Crystal, Symmetry, Theory, E_form [eV atom⁻¹]
Al16Ni3Sc4, P4/mmm, r²SCAN, -0.51
C10H20O2, P21, r2SCAN+rVV10, -0.28